Calculated properties

1. Si(111) slab with a single H atom adsorbed on every top-layer atom, band of the bend of SiH bonded to three Si (18 modes per cell), 1.2 nm² cell: r²SCAN+rVV10 lowest harmonic normal-mode frequency within the band 620 cm-1, upper end of the band's harmonic frequency range 640 cm-1
2. alpha-cristobalite SiO2 (101) surface carrying 4.9 × 10¹⁴ single silanols/cm², band of the bend of CH bonded to two C and Ru (mixed with the C-C stretch of CH bonded to two C and Ru; the 3rd highest in wavenumber of 5 such; 2 modes per cell) at the reacting site after the step O-H* + RuCp2 → O-Ru(C5H5)* + CpH, 1.6 nm² cell: r²SCAN+rVV10 (remark: such values missed their lab check in r2SCAN+rVV10; the product may have lower forms) lowest harmonic normal-mode frequency within the band 1052 cm-1, upper end of the band's harmonic frequency range 1057 cm-1